Calculated properties

TiN (100), bare, H2 adsorbed on a full inhibitor layer of 1,3-dimethylimidazol-2-ylidene (bound by IMe → C5H7N2* + ½ H2; 3.4 per nm²), in-plane cell area 1.78 nm² by transition-state theory on optB88-vdW//r2SCAN+rVV10 (remark: r2SCAN+rVV10 missed its lab check on layers' densities and losses) -> common logarithm of k_des in s⁻¹ for the molecularly adsorbed species leaving intact at 150 °C 12.7, common logarithm of k_des in s⁻¹ for the molecularly adsorbed species leaving intact at 250 °C 12.8, common logarithm of k_des in s⁻¹ for the molecularly adsorbed species leaving intact at 350 °C 12.8, common logarithm of k_des in s⁻¹ for the molecularly adsorbed species leaving intact at 450 °C 12.8
Ru(0001) with a (2×2) overlayer of 0.25 ML O in hcp hollow sites, tricarbonyl(trimethylenemethane)ruthenium adsorbed on a full inhibitor layer of aniline (bound by aniline → C6H6N* + ½ H2; 4.0 per nm²), in-plane cell area 1.76 nm² by transition-state theory on optB88-vdW//r2SCAN+rVV10 (remark: not checked against measurements; with estimated vibrations) -> common logarithm of k_des in s⁻¹ for the molecularly adsorbed species leaving intact at 150 °C 11.3, common logarithm of k_des in s⁻¹ for the molecularly adsorbed species leaving intact at 250 °C 12.6
a-SiO₂ with an OH site density of 4.1 sites/nm², (cyclopentadienyl)tris(dimethylamido)hafnium adsorbed on a full inhibitor layer of octylphosphonic acid (bound by OctPO3H2 + OH* → PC8H18O3* + H2O; 4.1 per nm²), in-plane cell area 1.45 nm² by transition-state theory on HSE06-D3(BJ)//r2SCAN+rVV10 (remark: not checked against measurements; one patch of a glass that a learned potential made; the slab has a lower form; with estimated vibrations) -> common logarithm of k_des in s⁻¹ for the molecularly adsorbed species leaving intact at 150 °C 12.3
bare Cu(111), (1-ethyl-1,4-cyclohexadiene)(ethylbenzene)ruthenium adsorbed on a full inhibitor layer of acetic acid (bound by AcOH → C2H3O2* + ½ H2; 6.7 per nm²), 1.48 nm² cell by transition-state theory on optB88-vdW//r2SCAN+rVV10 (remark: not checked against measurements; with estimated vibrations) -> common logarithm of k_des in s⁻¹ for the molecularly adsorbed species leaving intact at 150 °C 11.1, common logarithm of k_des in s⁻¹ for the molecularly adsorbed species leaving intact at 250 °C 12.7